| Compound | System | Method | Remark | Quadrupole interaction constant C_Q of the ⁷¹Ga nucleus [MHz] |
|---|---|---|---|---|
| amorphous InGaZnO4 of low density (4.75 g/cm³) | Ga atom (bonded to 4 O; 3.61 Å from the defect) at an O vacancy holding two H (charge 0; as two H on metals; the missing O was bonded to 2 In and 1 Zn; nearest metals In at 2.1 Å, In at 2.5 Å, Zn at 2.5 Å, Zn at 2.6 Å and Zn at 3.7 Å) | LAK on r2SCAN geometries | such values missed their lab check; a learned potential made the glass | -13.8 |
| amorphous Ga₂O₃ (a-Ga₂O₃) | Ga atom (bonded to 5 O; to 4 O without the defect; 3.53 Å from the defect) at an O vacancy (charge +2; the missing O was bonded to 3 Ga; nearest metals Ga at 2.6 Å, Ga at 2.8 Å, Ga at 2.8 Å, Ga at 3.0 Å and Ga at 3.2 Å) | HSE06 on r2SCAN geometries | such values missed their lab check; a learned potential made the glass | 14.9 |